Simulation summary

* non-polar orthorhombic (Pbcn) HfO2 with Y on 12.5% of the cation sites and Mo on 6.25% of the cation sites, stress-free, one quasi-random Hf26Y4Mo2O64 cell: r2SCAN+rVV10 effective coordination number of O 2.7, mean bond length of O 2.064 Å
* AlP (aluminum monophosphide) in #216, Mg_Al at the P core of the 30° Shockley partial dislocation, Burgers vector 1/6⟨112⟩, line along ⟨110⟩, glide plane (111), core structure: glide set, with its core atoms paired along the line, one defect per 15.5 Å of line: HSE06 on r2SCAN geometries (remark: the same calculation in r2SCAN missed its lab check in Si; includes the potential of a charged line, which depends on the cell) binding energy to the dislocation (positive if they attract, charge -1) 0.65 eV
* w-aluminium nitride, Si at the Al position adjacent to an Al monovacancy, charge +1, C1 symmetry, local vibrational mode: the only one, mainly a stretch of N-Si: PBEsol at r2SCAN's lattice (remark: the ground state's spin is unsure; may lie within the host's longitudinal optical band) harmonic wavenumber 871 cm-1
* Al3O3N in the amorphous state, reaction Al-O + H2 → Al-H + H-O of one molecule with one Al-O bond, averaged over 3 representative bonds: r2SCAN+rVV10 (remark: this method missed its lab check on reaction energies; a learned potential made the glass; the search is unsure in glasses with a metal; at some sites the attacked bond doesn't fully break) reaction energy (from the free gas and the empty glass, negative if favourable) 2.09 eV
* an α-In2Se3-type monolayer of AlGaSe3 (Se-Al-Se-Ga-Se from the bottom), the polar form is the one with its fourfold metal below, lowest form kept from a search in a 2×2 cell, on the polar form's lattice, space group P1: r2SCAN+rVV10 (remark: not checked against measurements; only roughly relaxed, and may have returned to the polar or another known form) energy relative to the polar form -130.00 meV per 5-atom cell, magnitude of the electrostatic potential step across it 0.61 V, thickness between its outer atomic planes 6.49 Å
* amorphous In-Ga-Zn oxide (In:Ga:Zn = 1:1:2), Zn atom (bonded to 4 O; 3.89 Å from the defect) at interstitial H (charge -1; as a hydroxyl; nearest metals Zn at 2.4 Å, In at 2.6 Å, In at 2.7 Å, Ga at 2.9 Å and Zn at 2.9 Å): r2SCAN (remark: not checked against measurements; a learned potential made the glass; it may ionize in a larger cell; metals trap two of the electrons, and in HSE06 such forms are almost never as stable as charge +1; includes a lasting rearrangement of the glass; without the cell's charged background, about 0.2 eV higher per unit of positive charge; with the core hole its sign may differ) initial-state Zn 1s binding-energy shift (relative to its element's mean in the defect-free film) 0.05 eV, initial-state Zn 1s binding-energy shift (relative to the same atom without the defect) 0.05 eV
* surface reaction BH2N(C(CH3)(NCH3))(CH3)(ads) → Me-amd(ads) + BH2(ads) on Ru(0001), Me-amd: N,N'-dimethylacetamidinate: optB88-vdW//rev-vdW-DF2 (remark: the same calculation in rev-vdW-DF2 missed its lab check; a lower, chelated state may have been missed) activation barrier from the adsorbed reactant 0.86 eV
* initially bare monoclinic HfO2(-111), after adding 10.7 HCl per nm², one impact of a neutral 25 eV Ar atom, incidence along the surface normal, lateral distance 1.65 Å to the Cl atom 1.4 Å below the top and 0.67 Å to the H atom 4.0 Å below the top, slab temperature 0 K, at peak projectile force: r2SCAN molecular dynamics (remark: one trajectory, not a mean) force on the projectile 13.5 eV/Å, distance from the projectile to the nearest O atom 1.85 Å, depth of the projectile (below the host's highest atom, negative above it) 3.17 Å
* sinoite (disilicon dinitride oxide), Ni at the Si position, charge 0, spin 2, about C1 symmetry, nucleus: N with 2 Si at 1.70 Å and 1 Ni at 1.84 Å, 1.84 Å from the atom with the most spin: PBEsol on HSE06 geometries isotropic ¹⁴N hyperfine coupling a 9.50 MHz, axial ¹⁴N hyperfine coupling b (A∥ = a + 2b) -2.16 MHz, quadrupole coupling eQVzz/h of ¹⁴N -0.82 MHz, net spin on the atom (in its Voronoi cell) 0.355 electrons
* α-cristobalite SiO2(101) with 4.9 single silanols per nm², C atom (in C4H10AlO3; bonded to 2 H, C and Al) of the adsorbed product of the step O-AlEt2* + O3 → O-AlEt(OOOEt)* (earlier: AlEt3 monomer binds at O-H and loses Et as C2H6), coverage 0.61 per nm²: HSE06 ΔSCF on r2SCAN+rVV10 geometries (remark: not checked against measurements; the product may have lower forms) core-level C 1s binding-energy shift (relative to C bonded to 2 H, C and Al in gaseous AlEt3) -0.39 eV
* W (wolfram) in #229, randomly distributed substitutional Ag on W sites, c = 12.0/100 per lattice site: r2SCAN on PBEsol geometries rough share of the projected density of states at the Fermi level (on W) 93 %, rough share of the projected density of states at the Fermi level (on Ag) 7 %
* the reaction 5 Ti(N(CH3)2)2Cl2(g) + 3 SiCl4(g) + 6 H2(g) → Ti5Si3(s) + 10 CH3NCH2(g) + 22 HCl(g): rev-vdW-DF2 (remark: this method missed its lab check, putting depositions too far uphill) electronic reaction energy 33.52 eV, reaction free energy with each gas at 1 bar (200 °C) 19.50 eV, reaction free energy with each gas at 1 bar (300 °C) 16.95 eV, reaction free energy with each gas at 1 bar (400 °C) 14.39 eV
* amorphous InZnO_x (In/Zn = 1/3), Zn atom (bonded to 4 O; 3.64 Å from the defect) at an O vacancy with one H 3.7 Å away (charge -1; as H on metal; the missing O was bonded to 4 Zn; the metals nearest to the vacant site are Zn at 1.3 Å, Zn at 1.7 Å, Zn at 1.7 Å, Zn at 2.8 Å and In at 3.3 Å): r2SCAN (remark: not checked against measurements; a learned potential made the glass; it may ionize in a larger cell; metals trap two of the electrons, and in HSE06 such forms are almost never as stable as charge +1; includes a lasting rearrangement of the glass; without the cell's charged background, about 0.2 eV higher per unit of positive charge; with the core hole its sign may differ) initial-state Zn 1s binding-energy shift (relative to its element's mean in the defect-free film) 0.18 eV, initial-state Zn 1s binding-energy shift (relative to the same atom without the defect) -0.13 eV
* zircon-type ZrSiO4, N at the O position adjacent to an O monovacancy, charge 0, spin 1/2, about Cs symmetry, nucleus: Si with 4 O at 1.63 to 1.65 Å, 5.54 Å from the atom with the most spin: r2SCAN on HSE06 geometries (remark: this charge is never the stable one) net spin on the atom (in its Voronoi cell) 0.003 electrons
* amorphous GaZnO_x (Ga/Zn = 1/5), O atom (bonded to 2 Ga and 1 Zn; to 2 Ga and 2 Zn without the defect; 2.92 Å from the defect) at an O vacancy holding one H (charge +1; as H on metal; the missing O was bonded to 2 Ga and 1 Zn; nearest metals Ga at 1.7 Å, Zn at 2.0 Å, Ga at 2.9 Å, Zn at 3.1 Å and Ga at 3.4 Å): r2SCAN (remark: such values missed their lab check; a learned potential made the glass; the sign means little, as η is near 1) quadrupole coupling C_Q of ¹⁷O 4.24 MHz, field-gradient asymmetry η 0.96
* hexagonal La2O3 in P-3m1, Co on La's site, charge +3, spin 5/2, about Cs symmetry, nucleus: O with 1 Co at 1.83 Å and 3 La at 2.40 to 2.44 Å, 1.83 Å from the atom with the most spin: HSE06 (remark: a lower, rearranged state exists) isotropic ¹⁷O hyperfine coupling a -13.7 MHz, axial ¹⁷O hyperfine coupling b (A∥ = a + 2b) -5.05 MHz, quadrupole coupling eQVzz/h of ¹⁷O -3.57 MHz, field-gradient asymmetry η 0.00, net spin on the atom (in its Voronoi cell) 0.339 electrons, net s spin on the atom (in its PAW sphere) 0.010 electrons